Formula; Symmetry; System; Method; Remark; Result
Rh2Co3 (10-11) surface; R-3m; film thickness 8.9 Å; r2SCAN meta-GGA; -; "mean distance to the nearest neighbour 2.459 Å; distance between the film's outermost nuclei 8.450 Å; shortest distance between two atoms 2.363 Å"
GaAl3P2As2; P3m1; (11-20) surface, 5.9 Å film; r2SCAN meta-GGA; -; ionization potential 5.80 eV
Ga6NP3As2; Pm; neutral P-on-As antisite (site 2 of 2), 24-atom cell, from the pure elements; DFT-LDA; doubtful: it includes the strain energy of another functional's geometry; formation energy -0.18 eV
Mg4Pd6SnPb; C2/m; -; r2SCAN meta-GGA; -; formation energy -0.63 eV/atom